Calculated properties

Formula, Space group, Case, Functional, Remark, ZPL position for electron capture by a center of charge 0 [eV], "dFC (electron capture, initial charge state 0) [eV]", Average phonon energy for electron capture in charge state 0 [meV], "HR factor S, lower limit (e⁻ capture, charge state 0)", Configuration-coordinate crossing-point barrier for electron capture by the 0 charge state [eV], Luminescence band maximum for radiative capture of an electron by the defect with charge 0 [eV]
GaAlSb2, "P-4m2, no. 115", "P at an interstitial site, ordered alloy", DD-RSH-CAM, a lower state may be missing; a charge may not be stable; this method missed its lab check on levels, 0.68, 0.15, 25, 6.3, 0.45, 0.53